UWCN [Pnma], Ni_i
functional: DFT-r2SCAN
binding energy of one added Ni atom: -3.91 eV
volume that one added Ni atom takes up: 14.4 Å³
change of the cell's net moment with one Ni atom added: 0.37 μB